DFT results

Calculations on the neutral point defect V_Hf (next to 2 C and 4 N) in cubic Hf4CN3 [Pm-3m] (relative to the pure elements, supercell of 32 atoms) with DFT-PBEsol (remark: doubtful) yield an E_f of 4.25 eV.

Calculations on the monoclinic TiMo5 (100) surface [P2/m] (11.0 Å thin film) with WC yield a N(E) within ~0.2 eV of EF of 0.914 states/eV per atom.

Calculations on the neutral point defect V_N (site 1 of 4) in trigonal Sn3N4 [P31c] (cell size N_atoms = 28) with DFT-PBEsol yield a computed largest spacing between adjacent energy levels near the Fermi level of 0.546 eV and a computed gap between the highest occupied and lowest unoccupied levels of 0.000 eV. When undoped Sn3N4 (γ, spinel, Fd-3m) is measured, the band gap is 1.55 eV.

With rev-vdW-DF2, we obtain for the neutral point defect S_Ni in monoclinic NiPS3 [C2/m] (relative to the pure elements, supercell of 30 atoms) an E_f of 2.73 eV.